Simulation summary

Rb3Au3Zn4 in No. 164 was studied in LDA, where its average volume per atom equals 27.3 A^3/atom.
Within r²SCAN+rVV10, GeSi2As3 in No. 8 is found to have an average volume per atom of 23.3 A^3/atom.
Li6Cd5SnSb4 in No. 82 was studied in r2SCAN, where its average volume per atom equals 23.6 A^3/atom.
Within r2SCAN, Zr2CoCuGe2 in No. 122 is found to have a shear modulus μ of 81 GPa and a Young's modulus of elasticity of 204 GPa.
Nb3W2S10 in No. 164 was studied in r²SCAN, for the best-conducting or the mean polarisation (remark: above a zero of ε1 at 1.36 eV that is too damped to count), where its lowest plasmon energy for the electric field along the most conductive direction or averaged over directions equals 21.59 eV.
Within Boltzmann equation in the hybrid HSE06, with N's mass set to 4, B1 YN (temperature: 300, mass of: N, mass: 4.0) is found to have an average κL at room temperature (HSE06 BTE, one element's mass modified) of 41.58 W m-1 K-1, a lattice thermal conductivity along the most conductive direction at room temperature from the Boltzmann transport equation (HSE06, atomic mass of one element changed) of 41.58 W m-1 K-1, a smallest principal value of the HSE06 BTE lattice thermal conductivity tensor at room temperature with the mass of one element artificially altered of 41.58 W m-1 K-1, a ratio of maximum to minimum directional lattice thermal conductivity at room temperature from the Boltzmann transport equation with HSE06 and a modified atomic mass for one element of 1.00, an average isotopically pure lattice thermal conductivity at room temperature (BTE, HSE06, atomic mass of one element changed) of 41.58 W m-1 K-1 and a mean relative phonon linewidth at room temperature (BTE, HSE06, one element's mass changed) of 1.21 %.
Cs2CuSbSe4 in No. 70 (temperature: 300) was studied in Boltzmann equation in r²SCAN, where its r2SCAN BTE mode-averaged phonon linewidth normalized by frequency at room temperature equals 13.81 %.
Within r2SCAN, the (10-11) surface of ScZr7Ru in R3 is found to have a surface formation energy of 1.56 J m-2.
the (100) Ba2CdTaO6 surface in No. 225 was studied in r²SCAN+D3, where its surface formation energy equals 1.30 J m-2.
LaCu2P2 in No. 139 was studied in r2SCAN, where its shear modulus μ equals 44 GPa and its Young's modulus of elasticity equals 115 GPa.
AgHg2GaSe4 in No. 121 was studied in HSE06+D3, where its calculated smallest direct band-gap energy Eg,dir equals 0.65 eV, its calculated electronic band gap Eg with SOC included equals 0.56 eV, its theoretical density equals 7.14 g cm⁻³ and its energy above the convex hull of competing phases equals 3 meV atom⁻¹.
Within HSE06+D3, In2AsSe in No. 164 is found to have a ΔHf of -0.40 eV atom⁻¹.